First-principles data

Task: estimate the PET-OMAD-S+D3(BJ) (machine-learned potential) result for W₄Se₇S (R3m).
Answer: cell volume per atom 19 A^3/atom

Task: estimate the PBEsol result for N substituting for O (site 5 of 5) in In2GeSiO7 (Cm) (1 in 21).
Answer: unit cell dimension a 6.653 angstrom, cell parameter along the b axis 8.809 angstrom, c lattice constant 4.865 angstrom, average distance from the impurity site to its closest neighbour 1.729 angstrom and ΔV_atom/V_atom 1.426 %

Q: What does PBEsol give for AlGaO3 (Pm)?
A: The average ε∞ is 3.786 and the long-wavelength refractive index n∞ averaged over polarisation directions is 1.946.

Task: estimate the HSE03 result for a two-dimensional crystal of InGaTe₂ (remark: doubtful: it includes the strain energy of another functional's geometry).
Answer: mixing enthalpy ΔH_mix with respect to GaTe and InTe in the same 2D structure 9.335 meV/atom

Q: What does PET-MAD-S 1.6 (machine-learned potential) give for a neutral Si vacancy (next to 3 Si and 1 Sn) in SnSi₃ (R3̄m) (32-atom supercell, Si-rich conditions) (remark: doubtful: a label or description may not fit the structure that was computed)?
A: The formation enthalpy is 1.1 eV.

Q: What does WC give for Sn substituting for As in LiAsF6 (R-3) (1 in 4)?
A: The total spin moment ms of the cell is 1 Bohr magnetons and the largest atomic spin magnetic moment is 0.126 Bohr magnetons.

Q: What does MACE-MPA-0 (machine-learned potential) give for a neutral Bi vacancy (next to 3 Se and 3 Te) in a sheet of GeBi₂Se₂Te₂ (28-atom cell, chemical potentials of the pure elements)?
A: The formation enthalpy is 1.1 eV.

Q: What does PBE give for NaTmO₂ (I4₁/amd)?
A: The unit cell dimension a is 4.585 angstrom, the c lattice constant is 10.29 angstrom, the mass per unit volume is 6.873 g/cc, the avg. NN distance rNN is 2.291 angstrom and the min. internuclear distance is 2.285 angstrom.